Zn at the Σ7 (21-30)[0001] symmetric tilt grain boundary in hcp Ru, one solute atom per 0.61 nm²
functional: RPBE
remark: the same calculation in r2SCAN missed its lab check
lowest segregation energy, referenced to a substitutional site in bulk Ru (negative values favour segregation): -0.92 eV